DFT results

compound	space group	case	functional	remark	μ_N in the PAW sphere at defect charge state q = +4 [μ_B]	μ_N in the PAW sphere at defect charge state q = +2 [μ_B]	μ_N in the PAW sphere at defect charge state q = +1 [μ_B]	μ_N in the PAW sphere at defect charge state q = 0 [μ_B]
MgAl2O4 spinel	Fd-3m	N on O's site	r2SCAN meta-GGA	the spin is unsure	0.45	0.54	1.04	0.51